First-principles data

1. theta-Al2O3, temperature: 300, grain: 20: Boltzmann equation in the hybrid HSE06 mean phonon thermal conductivity at 300 K from Boltzmann transport with the HSE06 hybrid functional 36.63 W/mK, lattice contribution to the thermal conductivity at 300 K, minimized over direction (Boltzmann equation, HSE06 hybrid functional) 27.32 W/mK, highest-to-lowest directional ratio of lattice thermal conductivity κ_l at 300 K obtained by solving the BTE with HSE06 1.75, average fractional linewidth Γ/ω at T = 300 K from the HSE06 phonon BTE 0.74 %, relative coherence contribution to the lattice thermal conductivity at 300 K (BTE, HSE06) 1.22 %, average lattice thermal conductivity at 300 K for a grain size of 20 nm (HSE06) 12.7 W/mK; vs experiment: Al2O3 (phase not stated): thermal conductivity 0.4 W/(cm K) (ceramic, 99.5% Al2O3)
2. S3Si2 (R-3): r²SCAN+rVV10 E_form -0.65 eV atom⁻¹
3. LuO2Rb (R-3m), temperature: 300: Boltzmann equation in PET-MAD, on a structure that the potential relaxed and DFT didn't Tr(κ_L)/3 at 300 K (BTE, ML interatomic potential) 9.31 W/mK, κ_L along the highest-κ_L direction (BTE, MLIP, 300 K) 11.15 W/mK, lowest directional lattice thermal conductivity at 300 K from the Boltzmann transport equation with a machine-learning interatomic potential 5.65 W/mK, ratio of κ_L along the most conductive direction to that along the least conductive at 300 K (Boltzmann transport, ML interatomic potential) 1.97, mean phonon thermal conductivity κ_ph at 300 K for isotopically pure material (Boltzmann transport, machine-learned force field) 9.39 W/mK, average phonon linewidth-to-frequency ratio at 300 K from the Boltzmann transport equation with a machine-learned interatomic potential 1.94 %
4. YCo2Si2 (C2/m): r²SCAN (remark: the magnetic order is undecided) largest atomic magnetic moment 0.64 μB, saturation magnetic polarisation J_s 0.00 T, magnitude of the spin polarisation of the Fermi-level density of states 0.00 %, energy by which FM order is favored over the best competing order -4 meV per magnetic atom
5. Be3PdTe4 (P42/mmc): r²SCAN+rVV10 E_form -0.39 eV atom⁻¹
6. AgCuP4 (P21): HSE06 computed min. direct gap 1.58 eV
7. As3Cd5LiSe (Ibca): r²SCAN+rVV10 computed band gap 0.25 eV
8. O2TiW (Pmn21): r²SCAN (remark: the magnetic order is undecided) energy by which FM order is favored over the best competing order 0.0 meV per magnetic atom
9. Ag2SiTe3 (Cc), (110) surface: r²SCAN surface energy 0.25 J/m2
10. Te4I (R-3m): rev-vdW-DF2 E_form 0.08 eV atom⁻¹
11. GeIn2Te3 (Immm): r²SCAN average volume per atom 29.0 Å³/atom
12. GePbSnTe3 (P3m1): r²SCAN+rVV10 E_form -0.25 eV atom⁻¹
13. Hg2PoTe (I-42d): HSE06 with spin-orbit coupling HSE06 band gap including spin–orbit coupling 0.00 eV, signed inversion gap at the HSE06 level (positive if normal, negative if inverted) -1.44 eV, HSE06 topological band gap 0.00 eV
14. AlLaO6ScY (P21): HSE06 E_form -3.54 eV atom⁻¹
15. In2AlS4 (Fd-3m), spin-orbit: if heavy: r²SCAN with the coupling to phonons Sommerfeld coefficient γ (r2SCAN, SOC-corrected where applicable) 5.97 mJ/(mol K²)
16. NaCd2AlTe4 (Pmn21): r²SCAN+rVV10 crystal density 4.75 g cm⁻³, decomposition energy (negative if stable) 21 meV/atom, atomisation energy per atom 2.84 eV atom⁻¹
17. AsIn2P (P3m1), temperature: 300: r²SCAN+rVV10 max. principal κ_L (300 K, BTE, r2SCAN) 33.44 W/mK, average lattice thermal conductivity κ_L at 300 K without isotope scattering (Boltzmann transport equation, r2SCAN) 33.50 W/mK, four-phonon contribution to the total scattering rate of heat-carrying phonons at 300 K (BTE, r2SCAN) 32.0 %, thermal-conductivity-weighted median phonon mean free path at 300 K from r2SCAN BTE calculations 795.7 nm, lattice thermal conductivity κ_a at 300 K from r2SCAN BTE calculations 33.44 W/mK, BTE-calculated b-direction phonon thermal conductivity κ_ph at 300 K in r2SCAN 33.44 W/mK
18. Be2SSe (Pmn21): r²SCAN+rVV10 net magnetization 0.00 μ_B/atom
19. GaSeCl (P3m1): r²SCAN+rVV10 crystal density 3.96 g cm⁻³, decomposition energy (negative if stable) 8 meV/atom, atomisation energy per atom 3.38 eV atom⁻¹; vs experiment: GaSeCl (phase not stated): density 3.54 g/cm³
20. AlMg2NbO6 (R3): r²SCAN E_form -3.05 eV atom⁻¹
21. Al3BiLa2O9 (P-3c1): BEEF-vdW E_form -2.91 eV atom⁻¹
22. NiPtS2Cl2 (P2/m): r²SCAN+rVV10 net magnetization 0.00 μ_B/atom
23. Ca6NOPb2 (Fm-3m), (331) surface: r²SCAN surface energy 1.02 J/m2
24. La2CuAlO6 (R-3): r²SCAN+U average volume per atom 11.3 Å³/atom